r2SCAN meta-GGA gives Sc on Hf's site next to Y on Hf's site in HfO2 (Pca21) (remark: the host may rearrange around Sc_Hf–Y_Hf(0)) a binding energy (positive if they attract) (Sc_Hf(0) + Y_Hf(0) → Sc_Hf–Y_Hf(0)) of 0.20 eV.